DFT results

According to r2SCAN+U shifted to the HSE06 gap, triclinic Li3Ni2(CO3)4 (P1) has a direct optical absorption onset E_onset at 10 μm⁻¹ of 2.79 eV.
At the r2SCAN+rVV10 shifted to the HSE06 gap level, monoclinic copper magnesium chloride CuMg3Cl8 (C2/m) shows a direct optical absorption onset E_onset at 10 μm⁻¹ of 3.95 eV.